Calculated properties

Formula, Space group, Functional, G [GPa], Modulus of elasticity in tension [GPa], Poisson's ratio (μ), Calculated density [g/cm^3], Inverse volume compressibility [GPa], Universal anisotropy factor A_U
tetragonal Co5Ni3, I-4m2, DFT (r2SCAN), 103, 267, 0.30, 9.18, 220, 1.7
ZrWIr6, P-6m2, DFT (r2SCAN), 190, 479, 0.26, 19.8, 331, 0.08
orthorhombic Bi2NiSbO8, Cmmm, r2SCAN+U, 72.8, 190, 0.31, 7.87, 161, 1.7
hexagonal Ca3PtIn3Sn2, P-62m, DFT (r2SCAN), 37.7, 93.0, 0.23, 6.58, 58.0, 0.16
Zr2AgAu, P4mm, DFT (r2SCAN), 56.4, 147, 0.31, 10.1, 127, 0.61
monoclinic TbCl2F, C2/c, DFT (r2SCAN), 25.6, 67.7, 0.32, 4.99, 59.8, 2.5
orthorhombic Ca3Ga2Ge2, Immm, DFT (r2SCAN), 39.7, 95.3, 0.20, 4.01, 51.9, 0.29
monoclinic CoZr4S8, C2/m, DFT (r2SCAN), 38.3, 94.7, 0.24, 4.24, 58.3, 0.96
monoclinic Ca5YSe6, C2/m, r2SCAN+rVV10, 40.0, 97.8, 0.22, 4.19, 58.8, 0.62
monoclinic Y3Pd2Al4, C2/m, DFT (r2SCAN), 46.4, 118, 0.27, 5.22, 83.6, 0.30
BaPd12Si6, R-3m, DFT (r2SCAN), 40.9, 110, 0.34, 8.43, 115, 0.27
Ca6PdO8, Fm-3m, DFT (r2SCAN), 69.6, 173, 0.25, 3.76, 113, 0.12